Within r2SCAN+rVV10//rev-vdW-DF2, the reaction Si2H6* + I* → SiH3SiH2* + HI* on Mo/Si-terminated tetragonal MoSi2(110) (remark: not checked against measurements; an adsorbate has partly split) is found to have a ΔE_rxn (species adsorbed separately) of 0.88 eV.